Simulation summary

When GaSe2Zn [P3m1] is calculated with r²SCAN+D4, the conduction-band density of states effective mass is 0.16 m_0, the smallest splitting between the lowest and next conduction bands near the conduction band minimum is 1.04 eV, the m*e along the lightest axis is 0.15 m_0, the largest principal value of the conduction-band effective mass tensor is 0.24 m_0, the vertical energy gap from the conduction band edge to the next band up is 1.14 eV and the valence-band DOS effective mass is 1.32 m_0.
We ran phonons alone in PBEsol, at 300 K on Zr2SiAsTe2 [P-4m2] and found that its electronic mean free path ℓ at T = 300 K is 13.4 nm.
We ran r²SCAN, static, by perturbation theory on AgBr2Li [Pmc2_1] and found that its d_powder(ω = 0) is 0.71 pm/V and its maximum static nonlinear optical coefficient d over all directions for parallel polarisations is 1.46 pm/V.
When LiPtIn2 [Fm-3m] is calculated with r2SCAN, the optical transmission window width above the lowest-energy plasmon is 1.07 eV, the bandwidth of hyperbolic dispersion is 0.00 eV, the metric chroma (C*) is 7, the L* is 73, the a* is -6 and the b* value is -4.
We ran G0W0@r²SCAN (with r²SCAN's spin-orbit coupling added) on BaPbO2 [C2/c] and found that its computed min. direct gap (G0W0, incl. SOC) is 2.99 eV and its computed energy difference between the lowest direct and fundamental quasiparticle gaps (G₀W₀ including spin–orbit coupling) is 0.00 eV.
We ran PBEsol on H3InO4Sr [P1] and found that its crystal density is 4.35 g cm⁻³.
When LaOs2SiP [I4mm] is calculated with phonons alone in r²SCAN, at 300 K, the electron mean free path λ at 300 K (r2SCAN) is 6.1 nm.
We ran r²SCAN+rVV10 on AuSbTe [P3m1] and found that its crystal density is 9.79 g cm⁻³, its energy relative to competing phases is 35 meV per atom, its cohesive energy per atom is 3.12 eV/atom and its total DOS at the Fermi energy is 0.37 per eV per atom.